First-principles data

compound & space group & system & method & result \\
\hline
LaNi2Rh3 intermetallic & P6/mmm & - & r2SCAN & density 9.75 g/cc; signed distance to the hull of all other phases (positive above) 4 meV per atom; DOS(E_F) 0.94 per eV per atom \\
vanadium chromium boride (VCrB2) & Amm2 & - & r2SCAN with the coupling to phonons & r2SCAN electronic specific heat coefficient γ, including any spin-orbit correction 8.58 mJ/(mol K²) \\
Lu3Ni6Al2 intermetallic & Im-3m & - & r2SCAN & B_0 118 GPa \\
BaCuSn2 & Cmcm & (110) surface & r2SCAN & surface energy 0.60 J m⁻² \\